formula  case  method  remark  result
alpha-gallium mononitride  Al$_\text{Ga}$–F$_\text{N}$ complex, charge +1, spin 1/2, about Cs symmetry, nucleus: N with 4 Ga at 1.94 Å, 1.94 Å from the atom with the most spin  HSE06  this charge is never the stable one  ¹⁴N principal hyperfine coupling constant (smallest in magnitude) 28.2 MHz; intermediate-magnitude principal value of the ¹⁴N hyperfine tensor 28.5 MHz; ¹⁴N hyperfine A-tensor eigenvalue with the largest absolute value 39.1 MHz; core-polarization contribution to the ¹⁴N isotropic hyperfine coupling constant -3.04 MHz
CH$_{3}$O adsorbed on Mo(321) with a precoverage of 3.0 (CH$_{3}$)$_{3}$CN nm⁻²  supercell area of 1.67 nm²  rev-vdW-DF2  this method missed its lab check on clean surfaces; the layer has a lower arrangement that the search missed; the search may have missed a lower arrangement of the layer  ΔE$_{f}$ (vs. CH$_{4}$(g), H$_{2}$O(g), H$_{2}$(g)) -0.64 eV